DFT results

At the r2SCAN on HSE06 geometries level, N on O's site next to Nb on Hf's site in monoclinic HfO2 in P21/c (charge -1, spin 1/2, on the O site with 4 Hf at a mean 2.20 Å, about C1 symmetry, nucleus: O with 2 Hf at 2.03 to 2.12 Å and 1 Nb at 2.10 Å, 2.1 Å from the atom with the most spin) (remark: in a test radical the isotropic part was over 25% off the all-electron value) shows a ¹⁷O A_iso of 0.35 MHz and an anisotropic part b of the ¹⁷O hyperfine interaction (A∥ = a_iso + 2b) of -2.54 MHz. According to r2SCAN+rVV10, the etch step (*Ge)GeBr3 + Br(g) → *Ge• + GeBr4(g) (Br• breaking the last Ge-Ge back bond; once the site has reacted with 2 HBr) on Ge(100)-(2×1) passivated with one H per dimer atom (two per dimer) (1.28 nm² supercell) (remark: not checked against measurements; its electronic state is in doubt; without the halogen atom's spin-orbit coupling) has a ΔE_rxn (separated reactants → adsorbed products, before desorption) of -1.43 eV. According to r2SCAN meta-GGA, a Si vacancy with added 3 H near the interface of pseudomorphic Si0.75Ge0.25 on Si(001) (3.4 Å from interface 1 on the Si0.75Ge0.25 side) (remark: one site in one model; not checked against measurements) has a ΔE(passivation) with H2 molecules as the source or sink of atoms, for εF at midgap in Si0.75Ge0.25 (negative values exothermic) of -1.65 eV. According to B3LYP-D4/C-PCM, the first intermediate in the aqueous cleavage of the Ge-Si bond of Ge(SiH3)2(OH)-SiH3 (a cluster model of SiGe) by water (helped by NH3) (3 further explicit waters, etchant at 1 mol/L, associative path; at this point: adduct) has a germanium–silicon separation along the bond to the leaving group of 2.386 Å. According to harmonic transition-state theory on r2SCAN+rVV10//rev-vdW-DF2, the reaction Ru(C6H6)(chd)* → Ru(C6H6)* + chd* on Ru(0001) precovered with 7.5 CO per nm² (1.59 nm² cell, chd: 1,3-cyclohexadiene) (remark: the same calculation in rev-vdW-DF2 missed its lab check on clean surfaces' barriers; the barrier may be too high, as the path starts above the reactants' lowest state; the path may rise further; any barrier to entering the layer is left out; only an estimate, as no saddle converged; may be too fast, as any rise to the separated fragments isn't counted) has a log10(reaction probability per collision from the gas) at 300 °C, site blocking by the layer ignored of -4.0. According to harmonic transition-state theory on RPBE//rev-vdW-DF2, the reaction cyclo[CH(SiI3)CHCHCHCH]* → (Cp)* + SiI3* on Si-terminated hexagonal MoSi2(10-11) (remark: the surface itself rearranges; an adsorbate has partly split) has a log10 of the reverse reaction rate per site in s⁻¹ at unit coverages and 300 °C of 2.0. According to HSE06 hybrid DFT, a Ti_La center in A-type La2O3 (μ_tot(q = 0) = 1 μB, μ_tot(q = -1) = 0 μB, q = -1 in a metastable atomic configuration) (remark: a lower electronic state was found; such energies were too low in their lab check) has a vertical excitation energy from the defect level to the CBM, initial charge state -1 of 1.31 eV. According to rev-vdW-DF2, Hf in place of one Ti atom 1.0 Å below the Si-terminated C54-TiSi2(111) surface (axes a < b < c) (remark: the clean surface is partly reconstructed) has a shortest Hf–Ti distance of 3.14 Å.